Benchmark for rhombohedral ErOF

### Lattice constant c
| source | value | notes |
|---|---|---|
| measured | 18.81 Å | rhombohedral, hexagonal axes |
| rVV10 | 18.98 Å | calculated |
| PBEsol | 18.77 Å | calculated |

### Lattice constant a
| source | value | notes |
|---|---|---|
| measured | 3.782 Å | rhombohedral, hexagonal axes |
| PBEsol | 3.761 Å | calculated |
| rVV10 | 3.817 Å | calculated |